Q: What does r²SCAN give for a nitrogen–sulfur defect pair (N_Si–S_Si) in diamond cubic Si (lowest formation energy configuration for each q)?
A: The trace of the relaxation volume tensor for q = +1, E_F at the VBM is -20.7 Å3, the relaxation volume ΔV_rel of the +1 charge state, Fermi energy at the conduction band edge is -23.5 Å3, the rate of change of the formation energy with equibiaxial tensile strain in (001), charge +1, Fermi level at the top of the valence band is 158 meV/%, the strain derivative of the defect formation energy for uniaxial stress along [110] (tensile strain positive), charge state +1, E_F at the VBM, minimum over defect orientations is -15 meV/% and the max. dE_f/dε over orientations (uniaxial stress ∥ [110], tensile ε > 0, q = +1, E_F = E_VBM) is 163 meV/%.

Task: estimate the r²SCAN result for a magnesium–vacancy defect pair (Mg_Hf–V_O) in ZrHfO4 in #7 (alloy with ordered site occupancies, energetically preferred defect structure taken separately for each charge) (remark: not checked against measurements).
Answer: V_rel (q = 0) 0.4 Å3, dE_f/dε for biaxial strain in the (001) plane, tension positive, q = 0 57 meV/% and dE_f/dε (uniaxial stress ∥ [100], tensile ε > 0, q = 0) 34 meV/%

Task: estimate the HSE result for a hafnium–hydrogen defect pair (Hf_Si–H_i) in α-quartz SiO2 (lowest formation energy configuration for each q) (remark: not checked against measurements).
Answer: trace of the relaxation volume tensor for q = +1, E_F at the VBM 19.8 Å3, relaxation volume ΔV_rel of the +1 charge state, Fermi energy at the conduction band edge 36.6 Å3, rate of change of the formation energy with equibiaxial tensile strain in (001), charge +1, Fermi level at the top of the valence band -71 meV/%, strain derivative of the defect formation energy for uniaxial stress along [100] (tensile strain positive), charge state +1, E_F at the VBM, minimum over defect orientations -73 meV/% and max. dE_f/dε over orientations (uniaxial stress ∥ [100], tensile ε > 0, q = +1, E_F = E_VBM) 11 meV/%

Q: What does GGA-PBEsol give for a selenium–vacancy defect pair (Se_Si–V_Si) in 3C-SiC (most stable configuration on the diffusion path) (remark: not checked against measurements)?
A: The trace of the relaxation volume tensor for q = +1, E_F at the VBM is -5.9 Å3 and the relaxation volume ΔV_rel of the +1 charge state, Fermi energy at the conduction band edge is -6.6 Å3.

Q: What does DD-r²SCAN give for a nitrogen–strontium defect pair (N_O–Sr_Hf) in m-HfO2 (lowest formation energy configuration for each q) (remark: not checked against measurements)?
A: The trace of the relaxation volume tensor for q = +3, E_F at the VBM is 12.9 Å3, the relaxation volume ΔV_rel of the +3 charge state, Fermi energy at the conduction band edge is 16.7 Å3, the rate of change of the formation energy with equibiaxial tensile strain in (001), charge +3, Fermi level at the top of the valence band is -250 meV/% and the strain sensitivity of the charged-state formation energy at the VBM, q = +3, uniaxial tensile stress along [100], signed per unit tensile strain is -38 meV/%.

Q: What does r²SCAN give for diffusion of interstitial bromine in Al2Pt in #225 (Br on a Pt site with the Pt atom pushed out at rest, highest saddle for 3D diffusion, Br coordinated by 6 Al and 2 Pt, host Al displaced from lattice sites) (remark: rough, from a coarse k-mesh)?
A: The relaxation volume ΔV_rel is 28.2 Å3.

Task: estimate the r²SCAN result for P on Si's site near Si on Ni's site in Ni2Si in #62 (replacing one 4c Ni atom whose nearest neighbor is Si at 2.32 Å).
Answer: relaxation volume V_rel calculated with a supercell of 192 lattice sites 3.8 Å3, d_min(defect–Ni) 2.15 Å and Bader charge of the P defect atom -0.33 e

Q: What does GGA-PBEsol give for interstitial Co in theta-Al2O3 in C2/m (in the lowest form on its migration path) (remark: a rival form or path lies close; not checked against measurements)?
A: The V_rel (q = 0) is 11.9 Å3.

Task: estimate the r²SCAN result for B on Ga's site next to In on Ga's site in wurtzite GaN in P63mc (in its lowest form at each charge) (remark: not checked against measurements).
Answer: trace of the relaxation volume tensor for q = +1, E_F at the VBM 1.0 Å3, relaxation volume ΔV_rel of the +1 charge state, Fermi energy at the conduction band edge 6.7 Å3, rate of change of the formation energy with equibiaxial tensile strain in (001), charge +1, Fermi level at the top of the valence band 55 meV/%, strain derivative of the defect formation energy for uniaxial stress along [100] (tensile strain positive), charge state +1, E_F at the VBM, minimum over defect orientations 3 meV/% and max. dE_f/dε over orientations (uniaxial stress ∥ [100], tensile ε > 0, q = +1, E_F = E_VBM) 27 meV/%

Q: What does DD-r²SCAN give for Al on Si's site next to interstitial H in HfSiO4 in I41/amd (in its lowest form at each charge) (remark: the pair may not be bound; not checked against measurements)?
A: The trace of the relaxation volume tensor for q = -2, E_F at the VBM is 8.7 Å3, the relaxation volume ΔV_rel of the -2 charge state, Fermi energy at the conduction band edge is 1.0 Å3, the rate of change of the formation energy with equibiaxial tensile strain in (001), charge -2, Fermi level at the top of the valence band is -33 meV/%, the strain derivative of the defect formation energy for uniaxial stress along [100] (tensile strain positive), charge state -2, E_F at the VBM, minimum over defect orientations is -29 meV/% and the max. dE_f/dε over orientations (uniaxial stress ∥ [100], tensile ε > 0, q = -2, E_F = E_VBM) is -3 meV/%.

Q: What does HSE give for the germanium interstitial (Ge_i) in rhombohedral AlLaO3 (most stable configuration on the diffusion path) (remark: rough, as the host's stress is far from linear; a rival form or path lies close; not checked against measurements)?
A: The trace of the relaxation volume tensor for q = +4, E_F at the VBM is 21.8 Å3 and the relaxation volume ΔV_rel of the +4 charge state, Fermi energy at the conduction band edge is 16.0 Å3.

Q: What does HSE give for the hydrogen interstitial (H_i) in ZrSiO4 in #141 (most stable configuration on the diffusion path) (remark: not checked against measurements)?
A: The trace of the relaxation volume tensor for q = -1, E_F at the VBM is 2.8 Å3 and the relaxation volume ΔV_rel of the -1 charge state, Fermi energy at the conduction band edge is -1.6 Å3.

Task: estimate the r²SCAN result for the bound vacancy–helium pair in Ta in #229 (He at a site neighboring 14 Ta) (remark: rough, from a coarse k-mesh).
Answer: relaxation volume ΔV_rel -3.5 Å3

Task: estimate the HSE result for tungsten on the gallium site (W_Ga) in cubic GaAs (lowest formation energy configuration for each q).
Answer: trace of the relaxation volume tensor for q = -1, E_F at the VBM 2.6 Å3, relaxation volume ΔV_rel of the -1 charge state, Fermi energy at the conduction band edge -16.2 Å3, rate of change of the formation energy with equibiaxial tensile strain in (001), charge -1, Fermi level at the top of the valence band -13 meV/% and strain sensitivity of the charged-state formation energy at the VBM, q = -1, uniaxial tensile stress along [110], signed per unit tensile strain -6 meV/%

Task: estimate the r²SCAN result for the nickel interstitial (Ni_i) in zincblende GaP (most stable configuration on the diffusion path) (remark: not checked against measurements).
Answer: V_rel (q = 0) 5.9 Å3

Q: What does r²SCAN give for a sulfur–silicon defect pair (S_N–Si_Al) in wurtzite AlN in #186 (lowest formation energy configuration for each q) (remark: not checked against measurements)?
A: The trace of the relaxation volume tensor for q = +1, E_F at the VBM is 11.2 Å3, the relaxation volume ΔV_rel of the +1 charge state, Fermi energy at the conduction band edge is 18.0 Å3, the rate of change of the formation energy with equibiaxial tensile strain in (001), charge +1, Fermi level at the top of the valence band is -83 meV/%, the strain derivative of the defect formation energy for uniaxial stress along [100] (tensile strain positive), charge state +1, E_F at the VBM, minimum over defect orientations is -37 meV/% and the max. dE_f/dε over orientations (uniaxial stress ∥ [100], tensile ε > 0, q = +1, E_F = E_VBM) is -15 meV/%.

Q: What does HSE give for interstitial Pt in MgO in Fm-3m (in the lowest form on its migration path) (remark: not checked against measurements)?
A: The V_rel (q = 0) is 36.2 Å3.

Task: estimate the DD-r²SCAN result for an arsenic–carbon defect pair (As_C–C_i) in diamond (C) (lowest formation energy configuration for each q) (remark: the spin is unsure).
Answer: trace of the relaxation volume tensor for q = +1, E_F at the VBM 21.2 Å3, relaxation volume ΔV_rel of the +1 charge state, Fermi energy at the conduction band edge 22.0 Å3, (dE_f/dε_∥)_min over orientations, (001) biaxial strain, tension positive, q = +1, E_F = E_VBM -1300 meV/%, max. slope of formation energy vs. (001) biaxial tensile strain across orientational variants of the defect, q = +1, E_F = VBM -721 meV/%, strain derivative of the defect formation energy for uniaxial stress along [110] (tensile strain positive), charge state +1, E_F at the VBM, minimum over defect orientations -689 meV/% and max. dE_f/dε over orientations (uniaxial stress ∥ [110], tensile ε > 0, q = +1, E_F = E_VBM) -334 meV/%

Task: estimate the DD-r²SCAN result for Ni on Ge's site in diamond-cubic Ge in Fd-3m (in its lowest form at each charge).
Answer: trace of the relaxation volume tensor for q = -2, E_F at the VBM -4.0 Å3, relaxation volume ΔV_rel of the -2 charge state, Fermi energy at the conduction band edge -19.6 Å3, (dE_f/dε_∥)_min over orientations, (001) biaxial strain, tension positive, q = -2, E_F = E_VBM -8 meV/%, max. slope of formation energy vs. (001) biaxial tensile strain across orientational variants of the defect, q = -2, E_F = VBM 40 meV/%, strain derivative of the defect formation energy for uniaxial stress along [110] (tensile strain positive), charge state -2, E_F at the VBM, minimum over defect orientations -42 meV/% and max. dE_f/dε over orientations (uniaxial stress ∥ [110], tensile ε > 0, q = -2, E_F = E_VBM) 34 meV/%

Task: estimate the HSE result for Hf on In's site next to a vacancy of In in bixbyite In2O3 in Ia-3 (in its lowest form at each charge) (remark: not checked against measurements).
Answer: trace of the relaxation volume tensor for q = -2, E_F at the VBM 5.2 Å3, relaxation volume ΔV_rel of the -2 charge state, Fermi energy at the conduction band edge -6.7 Å3, (dE_f/dε_∥)_min over orientations, (001) biaxial strain, tension positive, q = -2, E_F = E_VBM -77 meV/%, max. slope of formation energy vs. (001) biaxial tensile strain across orientational variants of the defect, q = -2, E_F = VBM -44 meV/%, strain derivative of the defect formation energy for uniaxial stress along [110] (tensile strain positive), charge state -2, E_F at the VBM, minimum over defect orientations -45 meV/% and max. dE_f/dε over orientations (uniaxial stress ∥ [110], tensile ε > 0, q = -2, E_F = E_VBM) 11 meV/%

Task: estimate the HSE result for magnesium on the indium site (Mg_In) in zincblende InP in #216 (lowest formation energy configuration for each q).
Answer: trace of the relaxation volume tensor for q = -1, E_F at the VBM -2.9 Å3, relaxation volume ΔV_rel of the -1 charge state, Fermi energy at the conduction band edge -17.1 Å3, rate of change of the formation energy with equibiaxial tensile strain in (001), charge -1, Fermi level at the top of the valence band 12 meV/% and strain sensitivity of the charged-state formation energy at the VBM, q = -1, uniaxial tensile stress along [110], signed per unit tensile strain 6 meV/%